Simulation summary

At the DSH level, a Ga-on-B substitution in Al6BAs7 [#160] (substitution level 1/4) shows a computed max. energy gap near EF of 1.305 eV and a computed electronic gap between occupied and empty levels of 1.305 eV.

According to HSE, a Ge-on-C substitution (site 3 of 8) in 24R-silicon carbide [#160] (Ge doping level: 12.5%) has a computed electronic gap between occupied and empty levels of 0.000 eV.

At the SOGGA11 level, an Al-on-Pt substitution (7-fold site) in Nb4Pt5Sn5 [#1] (substitution level 1/10) (remark: doubtful) shows a net spin magnetization integrated over the cell of 0.342 μ_B and a maximum site-projected spin moment of 0.082 μ_B.

According to TM, IrNiSi [P4/nmm] has an atomic volume of 12 Å³ per atom.

At the MACE-MPA-0 (machine-learned potential) level, a Fe-on-Co substitution (site 2 of 3) in WCo4Al [#164] (substitution level 1/24) shows a substitution energy E_sub of 0.0 eV.

According to HISS, ZnNi2Se4 [I41/amd] has a N(E) within ~0.4 eV of EF of 0.474 states/eV per atom.

At the PBEsol+D3 level, SnGe4Si(010) [#8] (8.2 Å thick hydrogen-passivated film) (remark: doubtful: it includes the strain energy of another functional's geometry) shows a surface energy referenced to the bulk and molecular H2 of 0.313 J/m2.

According to mTASK, CsTaP2O8 [#12] (remark: doubtful) has a directional harmonic mean hole mass ⟨1/mh*⟩⁻¹ of 4.661 m₀.

According to PET-OMat-S (machine-learned potential), InGa2AsSb2 [#8] has a K0 of 44 GPa.

According to GGA-PBEsol, an As-on-S substitution (site 2 of 3) in Cd5S3Te2 [#8] (substitution level 1/9) (remark: doubtful: the moment doesn't fit the electron count, so bands are partly filled on this k-mesh) has a net spin magnetization integrated over the cell of 0.508 μ_B and a maximum site-projected spin moment of 0.108 μ_B.

According to PBEsol+SOC, RbEuAsS3 [P21/c] (remark: doubtful) has a maximum site-projected spin moment of 6.539 μ_B and a maximum absolute m_orb over all atomic sites of 0.196 μ_B.

According to r2SCAN+SOC, a neutral Sc antisite on the Nb site in Ba3ScNb2O9 [#164] (periodic cell with 45 atoms) (remark: doubtful: the average over energy may be far from the value at the Fermi level itself, and can even change the other way) has a N(E) within ~0.4 eV of EF of 0.151 states/eV per atom.